DFT results

crystal & symmetry & case & functional & remark & ¹⁰⁵Pd axial hyperfine constant b (with A∥ = a + 2b) [MHz] \\
\hline
monoclinic ZrO2 & P21/c & Pd on Zr's site, charge +2, spin 1, about C1 symmetry, nucleus: Pd with 6 O at 1.94 to 2.10 Å, part of the defect, 1.99 Å from the atom with the most spin & r²SCAN on HSE06 geometries & transition-metal guests' couplings missed their lab check; a lower, rearranged state exists; the orbital term is left out, and may be large & 3.57 \\